Computed values

formula & space group & system & method & remark & highest zone-center phonon frequency [cm-1] \\
\hline
CaAg2 & Imma & biaxial ε∥ = +3%, (010) plane & MACE-MPA-0 (machine-learned potential) & without LO-TO splitting & 174 \\
ordered In0.8Ga0.2Sb & Imm2 & - & PET-OMat-S (machine-learned potential) & without LO-TO splitting & 187 \\